First-principles data

optB86b-vdW run on Ba2Ag5BiSe5S (Cm) (remark: doubtful: it includes the strain energy of another functional's geometry) finished: ΔE_f = -0.74 eV atom⁻¹
PET-OMat-S (machine-learned potential) run on C1 Ge1 Si6 (Amm2) finished: ΔE_f = 0.22 eV atom⁻¹